CsSnBrCl2 in I4/mcm; r2SCAN+rVV10; energy above hull: 14 meV/atom; cohesive energy: 3.26 eV/atom; density: 3.87 g/cm³; formation energy with spin-orbit coupling: -1.581 eV/atom
InHfS2 in R-3m; r2SCAN; field gradient Vzz (In): 11.1 ×10²¹ V/m²; field gradient's asymmetry (In): 0.00; quadrupole coupling size (In): 207 MHz; highest NQR line (In): 34.5 MHz; field gradient Vzz (Hf): -5.78 ×10²¹ V/m²; field gradient's asymmetry (Hf): 0.00
tetragonal CsBaNpO4 in #107; r2SCAN; volume: 19.6 Å³ per atom
monoclinic Hf2TiPd4As4 in #6; r2SCAN; mean Bader basin volume (Hf): 13.7 Å³; mean Bader basin volume (Ti): 10.8 Å³; mean Bader basin volume (Pd): 18.0 Å³; mean Bader basin volume (As): 20.7 Å³
hexagonal LiAgC2 in #187; r2SCAN+SOC; valence spin splitting: 0.00 meV; conduction spin splitting: 0.00 meV
monoclinic SrGa2Cl8 in #13; r2SCAN+rVV10; electron mass within layers: 0.48 m_e; electron density of states mass: 0.62 m_e; effective density of conduction states at 300 K: 1.2e+19 per cm³; distance to the next conduction band: 0.49 eV; hole mass: 5.1 m_e; hole mass within layers: 4.1 m_e
rhombohedral Cr4Co8Al3Ge in #166; r2SCAN; magnetisation: 0.83 T; spin polarisation at Fermi level: 98 %
tetragonal Cs2KReO4 in #82; HSE06; calculated band gap: 2.94 eV
monoclinic Mg3MnPd6 in #11; r2SCAN; electrons per atom (filled shells, Mn 3d): 5.4; band centre from the Fermi level (filled shells, Mn 3d): -3.41 eV; electrons per atom (filled shells, Pd 4d): 9.6; band centre from the Fermi level (filled shells, Pd 4d): -2.99 eV
hexagonal SrCuAg in #187; r2SCAN; states at the Fermi level: 0.36 per eV per atom
orthorhombic MgTi3Zn4 in #47; r2SCAN; elastic constant (C44): 21.4 GPa; elastic constant (C55): 91.3 GPa; elastic constant (C66): 103 GPa
monoclinic BaCr2Nb2O11 in #5; r2SCAN+U; field gradient Vzz (Ba): -12.4 ×10²¹ V/m²; field gradient's asymmetry (Ba): 0.02; quadrupole coupling size (Ba): 70.5 MHz; highest NQR line (Ba): 35.3 MHz; field gradient Vzz (Cr): -7.63 ×10²¹ V/m²; field gradient's asymmetry (Cr): 0.80